First-principles data

With hybrid DFT (HSE06), we obtain for orthorhombic CaCl₂ (No. 58) a theoretical minimum vertical gap between the valence and conduction bands of 6.89 eV. As measured, it has a band gap of 10.5 eV (single crystal, XPS and quantum yield).

With DD-RSH-CAM with spin-orbit coupling, we obtain for monoclinic GaTe (C2/m) (on the r2SCAN+rVV10 structure) a theoretical minimum vertical gap between the valence and conduction bands of 1.85 eV. Experiment gives it a band gap of 1.66 eV (layered, 300 K).